According to HSE06, Cd incorporated on the Y sublattice in Y2BiO2 (space group I4/mmm, no. 139) (doped with 10% cadmium) has a density of states within about 0.4 eV of the Fermi energy of 0.117 states/eV per atom.

According to r²SCAN, IrCo2Ga (space group F-43m, no. 216) has a density of states within about 0.4 eV of the Fermi energy of 0.726 states/eV per atom, a degree of spin polarisation around E_F of -57.72 % and a highest spin moment of any atom of 1.951 μ_B.

According to PBEsol+DMFT, the (101) Mn2Co4Ga2C surface (space group I4/mmm, no. 139) (4.2 Å slab) has a largest paramagnetic-state d-shell local moment at long times of 3.413 μ_B and a maximum short-time (τ = 0) d-shell moment of 3.603 μ_B.

At the rev-vdW-DF2 level, NiSi (space group Pmmn) shows a density of states within about 0.4 eV of the Fermi energy of 0.285 states/eV per atom.

According to CAM-B3LYP, BeGeSb2 (space group I-42d, no. 122) has a calculated largest gap near E_F of 2.912 eV and a calculated E_gap (HOMO-LUMO) of 2.912 eV.

At the LDA level, a 2D sheet of Hf3V2S10 (space group C2/m, no. 12) (1L nanosheet) shows a magnetic moment per atom of 0.1 μB per atom.

At the SevenNet-0 (machine-learned potential) level, K5PdAgO2 (space group P4/mmm, no. 123) shows a mean atomic volume of 30 Å³/atom.

At the HSE06 level, the (001) Ti2Nb2C3 surface (space group C2/m, no. 12) (15.8 Å slab) shows a calculated energy gap of 0.0 eV.

According to SG4, Ga incorporated on the Si sublattice (next to 6 Ti and 3 Zr) in ZrTiSi (space group P31m, no. 157) (1 in every 9 substituted) has a density of states within about 0.4 eV of the Fermi energy of 0.849 states/eV per atom.

At the WC level, PbSnSSe (space group R-3m, no. 166) (remark: doubtful: it includes the strain energy of another functional's geometry) shows a ΔE_f of -0.6 eV atom⁻¹.

According to LDA, In substituting for Mo in MoP2 (space group Cmc21) (8.33% In) has a density of states within about 0.4 eV of the Fermi energy of 0.247 states/eV per atom.

According to HSE06, Au4Ag5In (space group C2/m, no. 12) (remark: doubtful: it includes the strain energy of another functional's geometry) has a ΔE_f of -0.1 eV atom⁻¹.

According to PBEsol, KTlInF7 (space group Amm2, no. 38) (remark: doubtful: the cell and its end members may not have kept one structure) has a KTl2F7–KIn2F7 mixing energy (Cmmm endmembers as reference) of 4.756 meV atom⁻¹.

At the r²SCAN level, In incorporated on the Cu sublattice (12-fold site) in Ti3Cu3O (space group Fd-3m, no. 227) (1 in every 12 substituted) shows a lattice constant a of 11.26 Å, an average bond length at the dopant site (12 nearest neighbors) of 2.732 Å and a relative change in volume per atom of 2.769 %.

At the vdW-DF2 level, Ge incorporated on the Si sublattice in anticotunnite magnesium silicide (1 in every 16 substituted) (remark: doubtful: it includes the strain energy of another functional's geometry) shows a substitution energy of -0.3 eV.

According to SevenNet-l3i5 (machine-learned potential), SrAu2Cu (space group R-3m) (remark: without LO-TO splitting) has a highest optical phonon frequency at Γ of 157 1/cm.